Calculated properties

compound; symmetry; method; electron-phonon coupling λ in r2SCAN
padmaite (BiPdSe); -; linear response in r²SCAN; 0.40
NaCa4Be5Si5; P-6m2, hexagonal; linear response in r²SCAN; 0.35